Formula & Symmetry & Functional & Refractive index in r2SCAN & Birefringence in r2SCAN \\
\hline
tetragonal AgGa5S8 & P-4, #81 & r²SCAN, on the structure from HSE06, of the electrons alone, at long wavelengths & 2.452 & 0.035 \\